First-principles data

crystal  space group  case  observed  functional  remark  result
ferroelectric lithium metatantalate  -  -  density = 7.46 g/cm³ (trigonal (3m), single crystal)  r2SCAN meta-GGA  -  D_calc 7.45 g cm⁻³; formation energy with respect to competing phases -38 meV/atom; cohesive energy 6.53 eV atom⁻¹
KTi20O8N16  P-3m1  -  -  r2SCAN meta-GGA  -  ΔEf -2.27 eV atom⁻¹
orthorhombic Th₂CuAl(0 1 5) slab  Amm2  -  -  r2SCAN meta-GGA  -  surface energy 1.23 J m⁻²
cubic Mg₃Cu₂(1 1 0) slab  P4₁32  -  -  DFT-LDA  -  surface energy 1.10 J m⁻²
tetragonal RbMgAs(1 0 0) slab  P4/nmm  atoms: as cut  -  HSE06, as a correction to r2SCAN+rVV10  -  HSE06 ionisation potential (IP) 4.08 eV; electron affinity χ calculated with HSE06 2.21 eV
Cs2BaCaH6  Fm-3m  -  -  r2SCAN meta-GGA  -  D_calc 3.23 g cm⁻³; formation energy with respect to competing phases 44 meV/atom; cohesive energy 2.41 eV atom⁻¹
tetragonal tungstia  P4/nmm  -  WO3 (P21/c): smallest direct gap = 3.5 eV (direct optical gap, photoelectrochemical), density = 7.16 g/cm³ (crystalline, approximate); WO3 (monoclinic I (γ), P21/c): band gap = 2.71 eV (quasi-cubic-like crystals, nearly equal {002}, {200}, {020} facets)  HSE06 hybrid DFT  -  calculated Eg (direct) 1.76 eV; calculated E_gap with SO coupling 1.73 eV; D_calc 6.94 g cm⁻³; formation energy with respect to competing phases 8 meV/atom
tetragonal OsPt₃Si₂  P-4m2  -  -  r2SCAN meta-GGA  -  ΔEf -0.59 eV atom⁻¹
tetragonal ScMoGe  I4/mmm  -  -  r2SCAN meta-GGA  -  bulk modulus K 136 GPa
orthorhombic CsPdPtGe₂  F222  -  -  r2SCAN meta-GGA  -  net magnetization 0.00 μ_B/atom
tetragonal MgHfZr₂N₄  P4₂/mmc  -  -  r2SCAN meta-GGA  -  G 181 GPa; tensile modulus 437 GPa
NaLi3Hf2N4  P3m1  -  -  r2SCAN meta-GGA  -  net magnetization 0.00 μ_B/atom
TiSi2-type titanium digermanide  -  -  density = 6.69 g/cm³ (TiSi2 type, X-ray)  r2SCAN meta-GGA  -  D_calc 6.76 g cm⁻³; cohesive energy 4.54 eV atom⁻¹; density of states at the Fermi energy 0.33 per eV per atom
cubic Ni₂GaSi₃  Pn-3m  Hᵢ defect  -  r2SCAN meta-GGA  -  binding energy of an extra hydrogen atom to the host lattice -1.27 eV; relaxation volume of one H interstitial 3.7 Å3; H-induced change in net cell magnetic moment (one atom added) 0.00 μ_B
hexagonal Ba₃HfSnSe₄S₃  P6₃  -  -  Slack's formula on r2SCAN+rVV10's elastic constants  -  phonon thermal conductivity at T = 300 K (Slack model) 0.9 W/(m K)
trigonal Tl₂Zr₄Te₅  P3m1  spin-restricted  -  r2SCAN+rVV10  -  volume 26.5 A^3/atom
hexagonal dihafnium sulfide(20-23) slab  P6₃/mmc  -  -  r2SCAN+rVV10  -  surface energy 1.87 J m⁻²
monoclinic Na₃YI₂Br₄  P2₁/c  -  -  an estimate of Ce³⁺'s light (r2SCAN+U ΔSCF and a learned potential's force constants)  -  estimated Stokes shift for trivalent cerium 0.08 eV; est. emission FWHM per band (Ce³⁺ doublet, 300 K) 110 meV
orthorhombic SrCa₂Al₆C₆  Pnma  -  -  HSE06 hybrid DFT  -  calculated Eg (direct) 2.11 eV
CrIr  P-6m2  -  -  revTPSS  the magnetic order is undecided  largest local moment 0.77 μ_B; volume magnetization μ0M 0.00 T; spin polarization ratio at the Fermi energy (absolute value) 0.00 %; ferromagnetic stabilization energy relative to the lowest competing magnetic order -3 meV per magnetic atom
rhombohedral gallium mononitride  R-3  -  GaN (P63mc): band gap = 3.39 eV (bulk)  HSE06 hybrid DFT  -  calculated band-gap energy 3.06 eV
FeSi-type cobalt monosilicide(1 1 0) slab  -  spin-restricted  CoSi (P213): work function = 4.87 eV (polycrystal)  r2SCAN+rVV10  -  work function 5.11 eV
Sc3O  R-3m  -  -  r2SCAN meta-GGA  the magnetic order is undecided  largest local moment 0.44 μ_B; volume magnetization μ0M 0.05 T; spin polarization ratio at the Fermi energy (absolute value) 14 %; ferromagnetic stabilization energy relative to the lowest competing magnetic order -2.7 meV per magnetic atom
trigonal YAgTe₂  P-3m1  -  -  r2SCAN+rVV10  -  ΔEf -1.01 eV atom⁻¹